Simulation summary

Ca4Sb2Se3Cl2 (space group R-3m)
functional: HSE06
computed band gap: 1.85 eV

Ac2NTe (space group P4/nmm)
functional: PBEsol
ρ_calc: 8.74 g/cm^3
energy relative to competing phases: 14 meV atom⁻¹
DOS at the Fermi level: 0.49 per eV per atom

Sr7Si21N32 (space group Cm)
functional: HSE06
computed band gap: 3.59 eV

KScO2 (space group R-3m)
functional: PBEsol
mean atomic volume: 13.4 Å³/atom

WV (space group Cmmm), (111) surface
functional: r2SCAN
E_vac − E_F: 4.38 eV

Os2Re6HfScHo2 (space group P3m1)
functional: r2SCAN
energy relative to competing phases: 31 meV atom⁻¹

Al2Be7P2S4Cl6 (space group C222)
functional: r2SCAN+rVV10
net magnetization: 0.00 μB/atom

Fe3Ni18Al2B6 (space group R-3m)
functional: r2SCAN
remark: the magnetic order is undecided
max. atomic moment: 3.21 Bohr magnetons
μ_0M: 0.47 T
abs(P(E_F)): 25 %
energy advantage of parallel spin alignment over the best alternative arrangement: 0.0 meV per magnetic atom

WAs2Te2 (space group P3m1)
functional: r2SCAN+rVV10
bulk modulus K: 34 GPa

Mo4N3 (space group I4/mmm)
functional: PBEsol
mean atomic volume: 10.8 Å³/atom

Sr3P2H4 (space group Pna2_1)
functional: the study of doping limits (r2SCAN+rVV10, against HSE06's band edges)
p-type doping limit above the VBM: 0.39 eV
n-type pinning energy below the CBM: 0.66 eV
minimum of the electron and hole doping limits: 0.39 eV

TiPbAg3LiO6 (space group C2)
functional: r2SCAN
bulk modulus K: 96 GPa

MgBaO2 (space group P3_121), (10-10) surface, another termination
functional: r2SCAN
γ_surf: 1.12 J m-2

Mo3Lu2O12 (space group C2/c), (023) surface
functional: r2SCAN
γ_surf: 0.63 J m-2

AlInAg2O4 (space group P-3m1), (10-10) surface
functional: r2SCAN
ionization potential (IP): 5.51 eV

AgCuPt2Na2 (space group C2/m)
functional: r2SCAN
net magnetization: 0.00 μB/atom

BePd (space group Pnma)
functional: r2SCAN with the RPA's correction
average vacancy-set energy with RPA correction: 1.57 eV

Pd9Ge2Te6 (space group Cm)
functional: r2SCAN
ΔH_f: -0.37 eV per atom

Au3CuTi4 (space group P4mm)
functional: r2SCAN
ρ_calc: 10.84 g/cm^3
energy relative to competing phases: 18 meV atom⁻¹
cohesive energy per atom: 4.50 eV per atom
DOS at the Fermi level: 0.51 per eV per atom

MgBaCsF5 (space group P4/nmm)
functional: r2SCAN+rVV10
modulus of rigidity: 27 GPa
Young modulus: 70 GPa

Zn12NaK3O14 (space group Pm)
functional: r2SCAN+rVV10
bulk modulus K: 82 GPa

Ni2WTa3 (space group Fmm2)
functional: r2SCAN
ΔH_f: -0.17 eV per atom

CuCsSe2 (space group Cmcm)
functional: r2SCAN+rVV10
ΔH_f: -0.66 eV per atom

AlPt8 (space group I4/mmm)
functional: r2SCAN
computed band gap: 0.00 eV

AuPt5Ti5LuGe6 (space group Cm)
functional: r2SCAN
mean atomic volume: 18.2 Å³/atom

Sn6Cu3Ir8Zr7Sc3Li4Sb4 (space group P2)
functional: DD-r2SCANH with spin-orbit coupling
smallest vertical gap relative to the band gap E_g, both from DD-r2SCANH: 0.10 eV

CoCaSi (space group Pnma), (101) surface
functional: RPBE
remark: on (101), next to Ca, Co and Si
dissociative adsorption barrier of gas-phase N2 (RPBE): 0.31 eV
dissociation barrier of adsorbed N2 (RPBE): 1.29 eV
E_TS for N2 dissociation in RPBE: 0.31 eV
E_ads(dissociated N2, adjacent fragments, RPBE): -0.90 eV

Al4Zn2Ag3Pd3 (space group P-3m1)
functional: revTPSS
net magnetization: 0.00 μB/atom

NdAgCl4 (space group C2/c)
functional: r2SCAN+rVV10
remark: 4f levels left out
computed band gap: 3.66 eV

TiZr2N3 (space group I4/mmm)
functional: r2SCAN
mean atomic volume: 11.3 Å³/atom

LiCsB2C14 (space group Amm2)
functional: r2SCAN
net magnetization: 0.00 μB/atom

Tl2CdTiTe4 (space group I-42m)
functional: HSE06
computed band gap: 1.39 eV